Simulation summary

We ran DFT (PBEsol) on Ru1 Se2 (space group Pnnm, no. 58) (-2.4% uniaxial strain along [010]) and found that its longest Ru bond length in the first coordination shell is 2.453 angstrom and its average strain perpendicular to the loading direction is 0.528 %.
We ran DFT-LDA on BaSrRu2O6 (space group Imm2) (-2% biaxial strain in the (001) plane) and found that its longest Ru bond length in the first coordination shell is 1.965 angstrom and its ε$_{⊥}$ (normal to the (001) plane) is 1.814 %.
We ran DFT (PBE) on Ba2 F3 N3 Ru2 (space group Fmm2, no. 42) (+0.8% uniaxial strain along [100]) and found that its longest Ru bond length in the first coordination shell is 1.860 angstrom and its average strain perpendicular to the loading direction is -0.355 %.
We ran r2SCAN meta-GGA on Ru6 Ta5 Ti1 (space group P2/m, no. 10) (-2% biaxial strain in the (010) plane) and found that its longest Ru bond length in the first coordination shell is 3.080 angstrom and its ε$_{⊥}$ (normal to the (010) plane) is 2.024 %.
We ran DFT (PBEsol) on Nb1 O8 Ru1 W2 (space group Cmmm, no. 65) (at 3 GPa) and found that its longest Ru bond length in the first coordination shell is 2.039 angstrom and its relative volume change is -1.047 %.
When Co2 Nb3 Ni1 Ru6 (space group Pmm2, no. 25) (at 8 GPa) is calculated with DFT (PBE), the longest Ru bond length in the first coordination shell is 2.740 angstrom and the relative volume change is -2.907 %.
We ran DFT (PBEsol) on RuNi3Si8 (space group Cmmm) (-1% biaxial strain in the (001) plane) and found that its longest Ru bond length in the first coordination shell is 2.383 angstrom and its ε$_{⊥}$ (normal to the (001) plane) is 0.965 %.
When Ru2 Si3 W1 Zr3 (space group Amm2, no. 38) (+3% biaxial strain in the (001) plane) is calculated with DFT (PBE), the longest Ru bond length in the first coordination shell is 3.083 angstrom and the ε$_{⊥}$ (normal to the (001) plane) is -2.147 %.
When Nb2 O8 Ru1 V1 (space group Immm, no. 71) (-2% biaxial strain in the (001) plane) is calculated with DFT (PBEsol) (remark: doubtful), the longest Ru bond length in the first coordination shell is 1.996 angstrom and the ε$_{⊥}$ (normal to the (001) plane) is 0.914 %.
When Nb1 Ru2 Ti1 (space group Pmma, no. 51) (-2% biaxial strain in the (001) plane) is calculated with DFT (PBE), the longest Ru bond length in the first coordination shell is 3.084 angstrom and the ε$_{⊥}$ (normal to the (001) plane) is 2.099 %.
When Ru4PdNi3Si4 (space group Pm) (-0.5% uniaxial strain along [010]) is calculated with r2SCAN meta-GGA, the longest Ru bond length in the first coordination shell is 2.945 angstrom and the average strain perpendicular to the loading direction is 0.208 %.
When RuNiGe2 (space group P21) (-1.5% biaxial strain in the (010) plane) is calculated with DFT (PBE), the longest Ru bond length in the first coordination shell is 3.046 angstrom and the ε$_{⊥}$ (normal to the (010) plane) is 1.929 %.